[DFT-r2SCAN] Ti at the Σ13 (431)[-111] symmetric tilt grain boundary in fcc Cu, substituting for Cu, 3.07 solute atoms per nm²: minimum Ti-Cu distance = 2.56 angstrom, net atomic charge of the Ti solute from Bader analysis = 1.43 e, Δδ_n (normal expansion, relative to clean GB) = 0.07 angstrom
[ωB97M-V/C-PCM//B3LYP-D4] aqueous-phase rupture of the Ge–N linkage in Ge(OH)₃-NH₂, a molecular model of surface-oxidised germanium nitride, by H₂O₂ whose O–O bond stays unbroken, 3 further explicit waters, etchant at 1 mol/L, associative path (remark: this method missed its lab check): relative Gibbs energy of intermediate 3 (adduct, 25 °C, separated reactants = 0) = 9.0 kJ mol⁻¹, relative Gibbs energy of TS4 (Ge-O bond breaking, 25 °C, separated reactants set to zero) = 12.4 kJ mol⁻¹, Gibbs free energy change from the separated reactants to the fourth intermediate (an adduct) at 25 °C = -24.7 kJ mol⁻¹, Gibbs free energy of the fifth transition state (Ge–N bond cleavage) relative to the separated reactants at 25 °C = 9.6 kJ mol⁻¹, free energy of the product complex with respect to the isolated reactants at 25 °C = -14.8 kJ mol⁻¹
[DFT-r2SCAN] wurtzite Al₀.₇₅Sc₀.₂₅N alloyed with Zn and Zr at 2.08% and 2.08% of the cation sites, respectively, stress-free, one quasi-random Al34Sc12ZrZnN48 cell: static dielectric constant perpendicular to c at fixed strain = 9.35, static relative permittivity ε_r along c at constant strain = 12.37
[rev-vdW-DF2] clean (0001) facet of α-phase Al₂O₃, ordered monolayer of the alcohol C18H38O (R-OH → RO* + H*, R = octadecyl, H* on a surface anion), 5.11 molecules per nm², 1 per cell (remark: not checked against measurements): reaction energy per molecule relative to the uncoated surface and gas-phase molecules (negative = favorable) = -2.99 eV, area-normalised energy of reaction between the uncoated substrate and the vapour (negative when exothermic) = -15.3 eV/nm²
[r2SCAN with a full core hole] InGaZnO₄ (amorphous), O atom (of a hydroxyl; neighbours Ga at 1.88 Å (which has 4 O), Zn at 2.09 Å (5 O), Zn at 2.25 Å (5 O); H at 0.974 Å; 0.97 Å from the defect) at interstitial H (charge +1; as a hydroxyl; nearest metals Ga at 2.4 Å, Zn at 2.5 Å, Zn at 2.7 Å, Zn at 2.8 Å and Ga at 3.0 Å), 1 eV broadening, energy scale calibrated to ZnO's measured peak (remark: such values missed their lab check; a learned potential made the glass): O K-edge XANES onset energy at σ = 0.25 Mb = 534.18 eV, E_centroid (O K-edge XAS, 528–548 eV) = 539.49 eV, 1st peak energy in O K-XANES (of 2 peaks) = 536.9 eV, O K-edge absorption peak energy (2nd of 2 peaks) = 540.2 eV
[r2SCAN+rVV10//rev-vdW-DF2] Ru(cyclo-CH₂CHCHCHCHCH)(C₆H₆)* → Ru(C₆H₆)* + cyclo-CH₂CHCHCHCHCH* on Ru(0001) (remark: the same calculation in rev-vdW-DF2 missed its lab check; the barrier may be far too high, as the path may not begin at the reactant's lowest pose): activation energy (E_a) relative to the adsorbed reactant state = 1.09 eV
[rev-vdW-DF2//r2SCAN+rVV10] otherwise clean adatom-terminated Si(111)(2×2), reaction Br* + H* → HBr(g) (recombinative desorption) at an adatom and the nearest rest atom (Si-Br and Ge-H), 1.54 nm² cell (remark: not checked against measurements): ΔE to the non-interacting products (reaction energy) = 1.97 eV, reaction energy ΔE before by-product desorption, products adsorbed = 1.60 eV, product desorption energy = 0.36 eV
[r2SCAN+rVV10] polar orthorhombic (Pca21) Hf0.5Zr0.5O2 with Ta on 6.25% of the cation sites and N on 3.12% of the anion sites, stress-free, one quasi-random Hf15Zr15Ta2O62N2 cell, uniform polarization reversal with oxygen crossing the cation planes, through Pbcm (remark: this method missed its lab check; real films switch at far lower fields): E_c,int from the path's maximum slope, forward direction = 16.1 MV/cm, intrinsic switching field from the maximum slope of the energy path, backward = 16.0 MV/cm